Calculated properties

trigonal BaAcPd2P2 [P-3m1] by r2SCAN => principal component of the electric field gradient at the phosphorus site -4.91 ×10²¹ V/m², quadrupole asymmetry parameter for phosphorus 0.00
triclinic Bi2MnF12 [P1] by r2SCAN+U => principal component of the electric field gradient at the manganese site -6.77 ×10²¹ V/m², quadrupole asymmetry parameter for manganese 0.26, magnitude of e²qQ/h at the Mn site 54.0 MHz, highest-frequency Mn NQR line 16.0 MHz
KLi2CuI4 [I-42m] by r2SCAN+rVV10 => principal component of the electric field gradient at the potassium site 0.34 ×10²¹ V/m², quadrupole asymmetry parameter for potassium 0.00, magnitude of e²qQ/h at the K site 0.490 MHz, highest-frequency K NQR line 0.245 MHz, principal component of the electric field gradient at the lithium site 0.138 ×10²¹ V/m², quadrupole asymmetry parameter for lithium 0.00
RaAlSi5O2N7 [P1] by r2SCAN => principal component of the electric field gradient at the radium site -11.7 ×10²¹ V/m², quadrupole asymmetry parameter for radium 0.17, principal component of the electric field gradient at the aluminum site 0.51 ×10²¹ V/m², quadrupole asymmetry parameter for aluminum 0.94, magnitude of e²qQ/h at the Al site 1.81 MHz, highest-frequency Al NQR line 0.483 MHz
orthorhombic RbMn2Ti2O7 [Imm2] by r2SCAN+U => principal component of the electric field gradient at the rubidium site -3.04 ×10²¹ V/m², quadrupole asymmetry parameter for rubidium 0.20, magnitude of e²qQ/h at the Rb site 9.81 MHz, highest-frequency Rb NQR line 4.94 MHz, principal component of the electric field gradient at the manganese site 5.93 ×10²¹ V/m², quadrupole asymmetry parameter for manganese 0.19
C16H12O4Sn [P-421c] by r2SCAN+rVV10 => principal component of the electric field gradient at the tin site 1.52 ×10²¹ V/m², quadrupole asymmetry parameter for tin 0.00, principal component of the electric field gradient at the oxygen site 13.5 ×10²¹ V/m², quadrupole asymmetry parameter for oxygen 0.01, magnitude of e²qQ/h at the O site 8.39 MHz, highest-frequency O NQR line 2.52 MHz
AgZn2WO6 [P21/c] by r2SCAN => principal component of the electric field gradient at the tungsten site 15.8 ×10²¹ V/m², quadrupole asymmetry parameter for tungsten 0.68
orthorhombic TlMnZrS3 [Cmcm] by r2SCAN => principal component of the electric field gradient at the thallium site -4.93 ×10²¹ V/m², quadrupole asymmetry parameter for thallium 0.17, principal component of the electric field gradient at the manganese site -4.81 ×10²¹ V/m², quadrupole asymmetry parameter for manganese 0.09, magnitude of e²qQ/h at the Mn site 38.4 MHz, highest-frequency Mn NQR line 11.5 MHz
tetragonal Sr2Ag3GaAl4 [P-4m2] by r2SCAN => principal component of the electric field gradient at the strontium site 2.55 ×10²¹ V/m², quadrupole asymmetry parameter for strontium 0.51, magnitude of e²qQ/h at the Sr site 18.8 MHz, highest-frequency Sr NQR line 3.07 MHz, principal component of the electric field gradient at the gallium site -4.25 ×10²¹ V/m², quadrupole asymmetry parameter for gallium 0.00
tetragonal CoBe3 [I4/mmm] by r2SCAN => principal component of the electric field gradient at the cobalt site -9.26 ×10²¹ V/m², quadrupole asymmetry parameter for cobalt 0.00, magnitude of e²qQ/h at the Co site 94.0 MHz, highest-frequency Co NQR line 20.2 MHz
orthorhombic Pd6BiSb [Pmma] by r2SCAN => principal component of the electric field gradient at the bismuth site -6.72 ×10²¹ V/m², quadrupole asymmetry parameter for bismuth 0.86, magnitude of e²qQ/h at the Bi site 68.6 MHz, highest-frequency Bi NQR line 10.7 MHz
trigonal YAlIrO6 [P-31c] by r2SCAN => principal component of the electric field gradient at the oxygen site 7.21 ×10²¹ V/m², quadrupole asymmetry parameter for oxygen 0.05, magnitude of e²qQ/h at the O site 4.46 MHz, highest-frequency O NQR line 1.34 MHz